Crystal	Case	Functional	Remark	Result
amorphous 1:1:2 indium-gallium-zinc oxide	Ga atom (bonded to 4 O; 3.23 Å from the defect) at interstitial H (charge +1; as a hydroxyl; nearest metals Ga at 2.5 Å, In at 2.6 Å, In at 2.7 Å, Ga at 2.9 Å and Zn at 3.0 Å)	LAK on r2SCAN geometries	such values missed their lab check; a learned potential made the glass	C_Q(⁷¹Ga) 10.7 MHz
amorphous In-Ga-O with In:Ga = 1:1	Ga atom (bonded to 4 O; 1.66 Å from the defect) at an O vacancy with one H 4.3 Å away (charge -1; as H on metal; the missing O was bonded to 1 In and 2 Ga; the metals nearest to the vacant site are Ga at 1.6 Å, Ga at 1.7 Å, In at 1.8 Å, Ga at 2.7 Å and Ga at 4.2 Å)	HSE06 on r2SCAN geometries	such values missed their lab check; a learned potential made the glass; metals trap two of the electrons, and in HSE06 such forms are almost never as stable as charge +1	C_Q(⁷¹Ga) -15.0 MHz
amorphous InGaZnO4 cooled from the melt at 3 K/ps	Ga atom (bonded to 5 O at 1.87 to 2.14 Å), defect-free quenched configuration #6	DFT-r2SCAN	such values missed their lab check; a learned potential made the glass	C_Q(⁷¹Ga) -17.3 MHz; EFG asymmetry parameter η 0.45
amorphous Ga-Zn-O with Ga:Zn = 5:1	Ga atom (with a share of the trapped electrons; neighbours O at 1.88, 1.95, 2.03 and 2.09 Å; nearest metal Ga at 2.41 Å; 2.56 Å from the defect) at interstitial H (charge -1; as a hydroxyl; nearest metals Ga at 2.4 Å, Ga at 2.6 Å, Ga at 2.7 Å, Zn at 3.0 Å and Ga at 3.2 Å)	LAK on r2SCAN geometries	such values missed their lab check; a learned potential made the glass; metals trap two of the electrons	C_Q(⁷¹Ga) -33.7 MHz; EFG asymmetry parameter η 0.18